First-principles data

MACE-MPA-0 (machine-learned potential) gives FeCoNi5Pt [Immm, orthorhombic] a shear modulus (Hill average) of 106.2 GPa, a Young's modulus (Hill average) of 274.2 GPa, a highest zone-centre vibration of the computed cell of 281.1 cm⁻¹, an energy of mixing from FeCoPt6 and FeCoNi6 in the Fm-3m structure of -10.66 meV/atom, a Poisson's ratio (Hill average) of 0.291 and a longitudinal speed of sound in a polycrystal of 5.827 km/s.

PET-MAD-S 1.6 (machine-learned potential) predicts that CdInPSe [R3m, rhombohedral] has a shear modulus (Hill average) of 22.63 GPa, a Young's modulus (Hill average) of 59.93 GPa, a Poisson's ratio (Hill average) of 0.324, a longitudinal speed of sound in a polycrystal of 4.107 km/s, a transverse speed of sound in a polycrystal of 2.094 km/s and an elastic Debye temperature of 232.5 K.